{"compound": "Mn diffusion along the Σ7 (21-30)[0001] symmetric tilt grain boundary in hcp Ru", "method": "DFT-PBEsol", "remark": "the same calculation in r2SCAN missed its lab check; may depend on the cell's width", "activation energy for migration of the Mn interstitial or interstitialcy along [4-510] [eV]": 3.69}